At the r2SCAN+rVV10 level, the reaction Ta-N + H2 → Ta-H + H-N of one molecule with one Ta-N bond in Ta3N5 with an amorphous structure (at one 2.2 Å bond picked for a low transition state and for a low product, with the attacked Ta bonded to 6 N, and the leaving N to 3 Ta at angles of 94° and 172° to the bond, with the molecule beside it, before it reacts) (remark: a learned potential made the glass) shows a separation between the Ta under attack and the departing N of 2.23 Å, a Ta···H separation of the attacked centre and the guest molecule's attacking atom of 3.24 Å, a r(attacking H···transferred H) of 0.77 Å and a distance between the leaving-group nitrogen and the transferring hydrogen of 2.66 Å.